{"compound": "Ca-Ag-In compound Ca12Ag5In", "space_group": "Immm", "method": "r²SCAN", "mean E_vac for a set of vacancies [eV]": 1.00}
{"compound": "Ta4NbGe3", "space_group": "I4/mcm", "method": "r²SCAN", "mean E_vac for a set of vacancies [eV]": 1.45}